First-principles data

formula & case & functional & remark & hafnium 4f7/2 core-electron binding energy shift (ΔCEBE) from the same level in the substrate [eV] \\
\hline
surface-hydroxylated m-HfO₂(1̄11) (2.3 OH_t and 2.3 OH_br per nm²) & surface Hf atom (bonded to 6 O and H, and to C of the adsorbate; 1.8 Å below the adsorbate-free surface's top heavy atom) beside intact adsorbed AlHMe2, coverage 0.76 per nm² & PBEsol ΔSCF on r2SCAN+rVV10 geometries & its lab check passed, but had no case like this; a bond of the surface opens; less sure for a transition metal in a compound & 0.08 \\